LDA predicts that Y_{U} in tetragonal UCu₂Ge₂ in I4/mmm (substitution level 1/5) (remark: doubtful: it includes the strain energy of another functional's geometry) has a ΔE_sub of -2.17 eV.

HSE06 gives In_{Si} in tetragonal ZrNi₂Si₂ in I4/mmm (substitution level 1/10) a ΔE_sub of 2.49 eV.